First-principles data

Within mBEEF, GaBAs2 in R3m ((10-10) in-plane biaxial strain of +1%) is found to have a volume per atom of 18.3 Å3/atom. Rb2TeCl6 in I4/m was studied in r2SCAN (remark: doubtful), where its orientationally averaged effective hole mass (harmonic average) equals 2.014 m0. Within LDA, Ti2V3Pd in R-3m is found to have a volume per atom of 14.2 Å3/atom. CaMg2Te3 in Immm was studied in PBEsol, where its average electron effective mass equals 0.35 m0.